Simulation summary

Ni3Sn4 (C2/m) (uniaxial strain ∥ [100]: -3.6%) was studied in DFT (PBEsol), where its total energy per atom referenced to zero strain equals 11.52 meV atom⁻¹ and its uniaxial tensile stress (negative in compression) equals -5.661 GPa. Hf2TaMn3 (R-3m) was studied in DFT (PBEsol), where its stiffness matrix element C13 equals 147.7 GPa, its stiffness matrix element C33 equals 318.4 GPa, its stiffness matrix element C44 equals 57.33 GPa, its largest single-site spin moment (m_max) equals 0.798 μ_B, its Poisson's ratio (Voigt–Reuss–Hill average) equals 0.353 and its polycrystalline longitudinal sound velocity equals 4.620 km/s.